Calculated properties

Compound & Symmetry & Case & Functional & Electronic density of states near the Fermi level (within about 0.4 eV) [states/eV per atom] \\
\hline
Ga$_{4}$AgIr$_{3}$La$_{2}$ & P$\bar{4}$m2 & neutral vacant gallium site (site 3 of 3), periodic cell with 30 atoms & HSE06 & 0.510 \\
Pt3Ag4 & R3 & - & PBEsol & 0.666 \\
In$_{3}$Au$_{4}$MgSr$_{2}$ & C222 & cadmium atom occupying a gold lattice site (site 1 of 3), substitution level 1/12 & HSE06 & 0.412 \\
Pt$_{9}$RuMg$_{2}$ & P4/mmm & - & OFR2 & 0.967 \\
Al$_{4}$Ni$_{2}$MoNb & P$\bar{4}$m2 & - & r²SCAN+rVV10 & 0.814 \\
SnZrS$_{4}$ & P1 & tantalum atom occupying a tin lattice site (site 1 of 2), substitution level 1/4 & rVV10 & 0.133 \\
PtNi$_{3}$La$_{2}$Ge$_{4}$ & C222 & aluminum atom occupying a germanium lattice site (site 1 of 3), substitution level 1/12 & SOGGA & 0.629 \\
Ni2Si & Pnma & Pt substituting for Ni (site 1 of 2), 1 in 16 & r²SCAN-L & 0.400 \\